First-principles data

amorphous SiO2 with 4.1 Si-CH3 per nm², etch step (*O)3Si(CH3) + HF(g) → (*O)2SiF(CH3) + *OH (HF breaking the Si-O back bond), at the Si that starts bonded to O at 1.62, O at 1.64, O at 1.67 and C at 1.85 Å, whose 1.62 Å bond breaks, 1.45 nm² cell
functional: r2SCAN+rVV10
remark: not checked against measurements; one patch of a glass that a learned potential made; one site of one small amorphous model
adsorption energy before reaction (negative if bound): -0.43 eV
reaction energy (from the separated reactants to the product, at the best site found): -2.15 eV